First-principles data

Zr9W4Ni (P63/mmc) by r²SCAN → Re(ε) at 633 nm -3.2, imaginary part of the dielectric constant at a wavelength of 633 nm 24
Sc$_2$Cu$_3$Au (P4mm) by r²SCAN (remark: metallic, and in good metals electrons carry most of the heat) → Pugh's ductility index (B/G) 2.53, longitudinal speed of sound 4.61 km/s, shear-wave speed c$_s$ 2.34 km/s, mean sound velocity v$_m$ 2.63 km/s, T$_D$ 312 K, glass limit of κ$_{lat}$ 0.82 W m-1 K-1